Calculated properties

formula & system & theory & remark & energy cost of removing a neutral chlorine atom with all atomic positions fixed [eV] \\
\hline
restructured form of amorphous SiO$_{2}$ with OH, subsequently with OH swapped for Cl at 0.7/nm² & recoil ejection of Cl from the surface, 1.45 nm² slab at 0 K, Cl launched along the outward normal from 0.81 Å below the top atom, 1 bond to substrate Si & DFT-r2SCAN & not checked against measurements; a learned potential made the glass & 5.03 \\